Computed values

DFT-r2SCAN gives H interstitial near the interface of noncrystalline SiO₂ on noncrystalline InGaZnO₄ (model 2) (host a-SiO₂, depth from interface 2: 0.4 Å, bonded neighbors: 1 O at q = +1, 1 Zn at q = -1) (remark: one site in one model; shallow levels aren't counted; its depth differs with its charge) a stable charge state across the a-InGaZnO₄ band gap of 1 e.